{"compound": "ScMn2Ga4", "space_group": "I4/mmm", "method": "MACE-MPA-0 (machine-learned potential)", "remark": "without LO-TO splitting", "maximum zone-center phonon frequency (no LO-TO splitting) [cm^-1]": 277}
{"compound": "Al3 Co1 Rh2", "space_group": "P4/mmm", "method": "MACE-MPA-0 (machine-learned potential)", "remark": "without LO-TO splitting", "maximum zone-center phonon frequency (no LO-TO splitting) [cm^-1]": 359}
{"compound": "MoGaO3", "space_group": "C2/c", "method": "PET-OMat-S (machine-learned potential)", "remark": "not the ground state; without LO-TO splitting", "maximum zone-center phonon frequency (no LO-TO splitting) [cm^-1]": 745}
{"compound": "Ir5RhAl6", "space_group": "Cmmm", "method": "SevenNet-0 (machine-learned potential)", "remark": "without LO-TO splitting", "maximum zone-center phonon frequency (no LO-TO splitting) [cm^-1]": 399}
{"compound": "Hf4 Ir1 Ru3", "space_group": "I4/mmm", "method": "PET-OMAD-S (machine-learned potential)", "remark": "without LO-TO splitting", "maximum zone-center phonon frequency (no LO-TO splitting) [cm^-1]": 197}
{"compound": "Ba5Sr2", "space_group": "R-3m", "method": "PBEsol", "remark": "without LO-TO splitting", "maximum zone-center phonon frequency (no LO-TO splitting) [cm^-1]": 88}
{"compound": "Ca2Au6Sb", "space_group": "P-3m1", "method": "PBEsol", "remark": "without LO-TO splitting", "maximum zone-center phonon frequency (no LO-TO splitting) [cm^-1]": 181}
{"compound": "ordered Cd₀.₈Zn₀.₂S₀.₈Se₀.₂", "space_group": "R3m", "method": "Stillinger-Weber (force field)", "remark": "without LO-TO splitting", "maximum zone-center phonon frequency (no LO-TO splitting) [cm^-1]": 423}
{"compound": "Al2 Cu1 Pt1 Ti2", "space_group": "P-6m2", "method": "PBEsol", "remark": "without LO-TO splitting", "maximum zone-center phonon frequency (no LO-TO splitting) [cm^-1]": 361}
{"compound": "Au2 O1 Rb4", "space_group": "C2/m", "method": "SevenNet-l3i5 (machine-learned potential)", "remark": "without LO-TO splitting", "maximum zone-center phonon frequency (no LO-TO splitting) [cm^-1]": 237}
{"compound": "Ge1 O6 Si1 Sn1", "space_group": "P312", "method": "rigid-ion Morse (force field)", "remark": "without LO-TO splitting", "maximum zone-center phonon frequency (no LO-TO splitting) [cm^-1]": 912}
{"compound": "LaPTe", "space_group": "Pnma", "method": "SevenNet-l3i5 (machine-learned potential)", "remark": "without LO-TO splitting", "maximum zone-center phonon frequency (no LO-TO splitting) [cm^-1]": 261}
{"compound": "Ag1 Ti1 Zr1", "space_group": "I4mm", "method": "PBEsol", "remark": "without LO-TO splitting", "maximum zone-center phonon frequency (no LO-TO splitting) [cm^-1]": 247}
{"compound": "As2 Cu1 Zr6", "space_group": "P-62m", "method": "PBEsol", "remark": "without LO-TO splitting", "maximum zone-center phonon frequency (no LO-TO splitting) [cm^-1]": 243}
{"compound": "Cl6 Hg1 Rb1 Tl1", "space_group": "P312", "method": "PBEsol", "remark": "without LO-TO splitting", "maximum zone-center phonon frequency (no LO-TO splitting) [cm^-1]": 241}
{"compound": "Ga1 Nb1 Zr1", "space_group": "P4/nmm", "method": "PBEsol", "remark": "without LO-TO splitting", "maximum zone-center phonon frequency (no LO-TO splitting) [cm^-1]": 262}
{"compound": "Ge2 Ru1 Zr2", "space_group": "P4/mbm", "method": "PBEsol", "remark": "without LO-TO splitting", "maximum zone-center phonon frequency (no LO-TO splitting) [cm^-1]": 287}
{"compound": "Ag3 Mg3 Zn2", "space_group": "Immm", "method": "PBEsol", "remark": "without LO-TO splitting", "maximum zone-center phonon frequency (no LO-TO splitting) [cm^-1]": 272}
{"compound": "Al2 Ni1 Rh1", "space_group": "Fm-3m", "method": "PBEsol", "remark": "without LO-TO splitting", "maximum zone-center phonon frequency (no LO-TO splitting) [cm^-1]": 335}
{"compound": "Zr3Ag5", "space_group": "P4/mmm", "method": "PET-MAD-S 1.6 (machine-learned potential)", "remark": "doubtful: it relaxed to a cell whose proportions differ from the given one's by over 8%; without LO-TO splitting", "maximum zone-center phonon frequency (no LO-TO splitting) [cm^-1]": 184}
{"compound": "Ag1 Ca3 Pd2", "space_group": "P4/mmm", "method": "PET-OMat-S (machine-learned potential)", "remark": "without LO-TO splitting", "maximum zone-center phonon frequency (no LO-TO splitting) [cm^-1]": 216}
{"compound": "Ru2 Sn3 Ti3", "space_group": "P-62m", "method": "PBEsol", "remark": "without LO-TO splitting", "maximum zone-center phonon frequency (no LO-TO splitting) [cm^-1]": 239}
{"compound": "Pt3 Ru1 Y4", "space_group": "P4/mmm", "method": "PBEsol", "remark": "without LO-TO splitting", "maximum zone-center phonon frequency (no LO-TO splitting) [cm^-1]": 220}
{"compound": "Hf1 N1 Zr4", "space_group": "P-1", "method": "PET-OMAD-S (machine-learned potential)", "remark": "without LO-TO splitting", "maximum zone-center phonon frequency (no LO-TO splitting) [cm^-1]": 533}